{"formula": "PbCuAgSiTe4", "sg": "No. 82", "xc": "HSE06", "computed bandgap [eV]": 0.90}
{"formula": "NiCu3", "sg": "Pmmm", "xc": "WC", "computed bandgap [eV]": 0.00, "experimental value": "Cu0.75Ni0.25 (alloy, Fm-3m): band gap = 0 eV (metallic, no gap)"}
{"formula": "Ga4In2PAs5", "sg": "No. 25", "case": "uniaxial strain ∥ [001]: -3.6%", "xc": "evGW0@PBEsol", "computed bandgap [eV]": 0.90}
{"formula": "ordered AlP0.5Sb0.5", "sg": "No. 160", "case": "at 4 gigapascals", "xc": "GW (G0W0 from r2SCAN)", "computed bandgap [eV]": 0.80}
{"formula": "InAuSTe", "sg": "No. 9", "xc": "HSE06", "computed bandgap [eV]": 2.72}
{"formula": "SrYIr4", "sg": "F-43m", "xc": "N12-SX", "computed bandgap [eV]": 0.00}
{"formula": "Sr3SSe2", "sg": "P-3m1", "xc": "HISS", "computed bandgap [eV]": 3.50}
{"formula": "W2VB2", "sg": "No. 127", "xc": "PBEsol", "computed bandgap [eV]": 0.00}
{"formula": "Al3PtTi2", "sg": "No. 65", "xc": "PBEsol", "computed bandgap [eV]": 0.00}
{"formula": "InZr3C", "sg": "No. 221", "xc": "HSE06", "computed bandgap [eV]": 0.00}
{"formula": "pyrophanite (manganese metatitanate)", "sg": "No. 148", "xc": "HSE06", "computed bandgap [eV]": 3.70}
{"formula": "AuSbF6", "sg": "No. 148", "xc": "HSE06", "computed bandgap [eV]": 2.67}
{"formula": "Zr2SSe2Te", "sg": "No. 8", "case": "under uniaxial strain of -1.5% in the [010] direction, other dimensions fixed", "xc": "rVV10", "computed bandgap [eV]": 0.00}
{"formula": "ordered ZnS0.75Se0.25", "sg": "No. 115", "case": "at 8 gigapascals", "xc": "r²SCAN", "computed bandgap [eV]": 2.77}
{"formula": "TiSi3C4", "sg": "Pmm2", "case": "+1% biaxial strain in the (001) plane, other dimensions held", "xc": "DD-r2SCANH", "computed bandgap [eV]": 2.30}
{"formula": "CrTi2H2", "sg": "No. 139", "xc": "r2SCAN+rVV10", "computed bandgap [eV]": 0.00}